DFT results

Formula	System	Theory	Zero-point contribution to the activation barrier measured from the adsorbed reactant [eV]	ZPE correction to the transition-state energy relative to the separated reactants [eV]	ZPE correction to E_ads (before reaction) [eV]	Zero-point vibrational energy (ZPVE) contribution to the reaction energy from isolated reactants to product [eV]
F-terminated Si(100)-(2×1) (one F per dimer atom)	etch step (*Ge)2(*SiF)SiF + HF(g) → (*Ge)(*SiF)SiF2 + *GeH (HF breaking the Si-Ge back bond; Ge in place of two of the site's Si neighbours), 1.18 nm² cell	r2SCAN+rVV10	-0.08	-0.03	0.05	0.02